Simulation summary

crystal  space group  system  method  remark  result  experiment
BaCaNb2O6  P4/mmm, No. 123  (001) in-plane biaxial strain of -4.5%, no out-of-plane cell relaxation  r2SCAN+rVV10  doubtful  density of states within about 0.2 eV of the Fermi energy 0.226 states/eV per atom  -
antiperovskite Fe3NiN  -  -  SCAN  -  magnetic moment per atom 1.73 μ_B/atom  saturation moment per atom = 1.44 μB